PbMnSc [P6_3/mmc]
functional: LDA (VWN)
remark: doubtful: it includes the strain energy of another functional's geometry
ΔE_mix vs. P63/mmc Sc2Pb and P63/mmc Mn2Pb: -140.4 meV per atom